DFT results

Formula & Space group & System & Method & Remark & ΔE$_{sub}$ [eV] \\
\hline
3R-niobium(IV) selenide & - & bismuth dopant on a selenium site (site 1 of 2), 1 of 32 replaced & r2SCAN+D3(BJ) & doubtful: the cells may differ in a second way, such as a distortion that only some of them made, so their differences needn't come from the stated change & 1.71 \\
In$_2$Ga$_6$As$_5$Sb$_3$ & P3m1, trigonal & phosphorus dopant on an arsenic site (site 3 of 5), 1 of 15 replaced & PET-OMat-S (machine-learned potential) & - & 0.03 \\